Calculated properties

Formula & Space group & Case & Method & Remark & Result \\
\hline
antifluorite sodium selenide & - & calcium-for-sodium substitution & r2SCAN+rVV10 with HSE06 band edges & - & transition level above valence band (+1/0) 2.96 eV; transition level below conduction band (+1/0) 0.09 eV \\
CuYTeS & No. 14 & magnesium-for-yttrium substitution & r2SCAN with HSE06 band edges & - & transition level above valence band (0/-1) 0.01 eV; transition level below conduction band (0/-1) 1.12 eV \\
BiBa$_{2}$SbO$_{6}$ & No. 12 & tin-for-bismuth substitution & r2SCAN with HSE06 band edges & - & transition level above valence band (+1/-1) 2.21 eV; transition level below conduction band (+1/-1) 0.60 eV \\
CdInPS & R3m & F on S's site & r2SCAN+rVV10 with HSE06 band edges & - & transition level above valence band (+1/-1) 1.37 eV; transition level below conduction band (+1/-1) 0.21 eV \\
IGZO & No. 10 & pair made of a lithium-for-zinc substitution and a gallium-site vacancy, an ordered alloy & HSE06 hybrid DFT & Li_Zn–v_Ga(0) can rearrange into a lower defect; the host may rearrange around Li_Zn–v_Ga(-1); Li_Zn–v_Ga can rearrange into a lower defect & transition level above valence band (0/-1) 1.64 eV; transition level below conduction band (0/-1) 1.34 eV \\
silver cobalt oxide & No. 194 & nickel-for-cobalt substitution & r2SCAN with HSE06 band edges & - & transition level above valence band (+1/0) 1.27 eV; transition level below conduction band (+1/0) 1.49 eV; transition level above valence band (0/-1) 1.77 eV; transition level below conduction band (0/-1) 0.99 eV \\
SnCdCu$_{2}$TeSe$_{3}$ & No. 8 & antimony-for-tin substitution & r2SCAN+rVV10 with HSE06 band edges & - & transition level above valence band (+1/0) 0.43 eV; transition level below conduction band (+1/0) 0.16 eV \\
m-hafnia & - & pair made of a lanthanum-for-hafnium substitution and copper in an interstitial position & r2SCAN meta-GGA & - & transition level above valence band (+2/+1) 0.62 eV; transition level above valence band (+1/0) 1.87 eV; transition level above valence band (0/-2) 4.16 eV \\
hexagonal CuDy₃GeSe₇ & P6₃, no. 173 & Se-site vacancy, 6c site (0.09, 0.57, 0.75) & r2SCAN with HSE06 band edges & further charges may be stable; 4f levels left out & transition level above valence band (+2/0) 0.54 eV; transition level below conduction band (+2/0) 1.50 eV \\
magnesium phosphide & No. 206 & nickel-for-magnesium substitution & HSE06 hybrid DFT & - & transition level above valence band (+1/0) 0.13 eV; transition level below conduction band (+1/0) 2.11 eV; transition level above valence band (0/-1) 1.58 eV; transition level below conduction band (0/-1) 0.66 eV \\
RbCdCl3 & Pnma & Cl vacancy, site 4c at 0.33 0.25 0.5 & DD-RSH-CAM & - & transition level above valence band (+1/-1) 5.11 eV; transition level below conduction band (+1/-1) 1.94 eV \\
trigonal LN & - & chromium-for-lithium substitution & HSE06 hybrid DFT & further charges may be stable & transition level above valence band (+5/+4) 0.79 eV; transition level below conduction band (+5/+4) 4.33 eV; transition level above valence band (+4/+3) 0.92 eV; transition level below conduction band (+4/+3) 4.20 eV; transition level above valence band (+3/+2) 1.54 eV; transition level below conduction band (+3/+2) 3.58 eV \\
Hf$_{3}$Ba$_{2}$O$_{8}$ & No. 12 & hafnium-site vacancy, site 4h at 0 0.26 0.5 & r2SCAN with HSE06 band edges & further charges may be stable & transition level above valence band (0/-1) 1.64 eV; transition level below conduction band (0/-1) 4.07 eV; transition level above valence band (-3/-4) 2.40 eV; transition level below conduction band (-3/-4) 3.31 eV \\
Zn$_{2}$Sr$_{2}$O$_{2}$SeS & No. 156 & lanthanum-for-strontium substitution, site 1a at 0 0 0 & r2SCAN with HSE06 band edges & - & transition level above valence band (+1/0) 3.06 eV; transition level below conduction band (+1/0) 0.03 eV \\
Sr$_{2}$Ge$_{3}$O$_{8}$ & No. 12 & germanium-site vacancy, site 4h at 0 0.26 0.5 & r2SCAN with HSE06 band edges & - & transition level above valence band (-3/-4) 3.18 eV; transition level below conduction band (-3/-4) 1.48 eV \\
schafarzikite-type MgSb$_{2}$O$_{4}$ & - & magnesium-site vacancy & r2SCAN with HSE06 band edges & further charges may be stable & transition level above valence band (-1/-2) 1.29 eV; transition level below conduction band (-1/-2) 2.14 eV \\
ZnCa$_{5}$O$_{6}$ & No. 12 & hydrogen in an interstitial position & DD-RSH-CAM & - & transition level above valence band (+1/-1) 4.90 eV; transition level below conduction band (+1/-1) 1.66 eV \\
ordered SiSe$_{0.5}$S$_{1.5}$ & No. 8 & nitrogen-for-sulfur substitution, site 2a at 0.62 0 0.32 & r2SCAN+rVV10 with HSE06 band edges & further charges may be stable & transition level above valence band (0/-1) 1.62 eV; transition level below conduction band (0/-1) 1.87 eV \\
geikielite (MgTiO3) & R-3 & Al on Ti's site & HSE06 hybrid DFT & - & transition level above valence band (0/-1) 1.05 eV; transition level below conduction band (0/-1) 4.26 eV \\
alpha-Al2O3 & R-3c & C on Al's site next to C on Al's site & HSE06 hybrid DFT & - & transition level above valence band (+4/+3) 0.06 eV; transition level below conduction band (+4/+3) 8.05 eV; transition level above valence band (+3/+2) 0.25 eV; transition level below conduction band (+3/+2) 7.86 eV \\
BeCdS$_{2}$ & No. 33 & native cadmium interstitial & HSE06 hybrid DFT & - & transition level above valence band (+2/+1) 2.50 eV; transition level below conduction band (+2/+1) 1.10 eV; transition level above valence band (+1/0) 2.74 eV; transition level below conduction band (+1/0) 0.86 eV; transition level above valence band (0/-1) 3.07 eV; transition level below conduction band (0/-1) 0.52 eV \\
rutile germania & - & pair made of a nitrogen-for-oxygen substitution and a silicon-for-germanium substitution & HSE06 hybrid DFT & - & transition level above valence band (0/-1) 2.43 eV; transition level below conduction band (0/-1) 1.31 eV \\
bismuth silicon oxide & No. 197 & hydrogen in an interstitial position & r2SCAN with HSE06 band edges & - & transition level above valence band (+1/-1) 2.82 eV; transition level below conduction band (+1/-1) 0.79 eV \\
half-Heusler titanium cobalt antimonide & No. 216 & cobalt-site vacancy & r2SCAN with HSE06 band edges & - & transition level above valence band (+1/-1) 1.16 eV; transition level below conduction band (+1/-1) 0.25 eV \\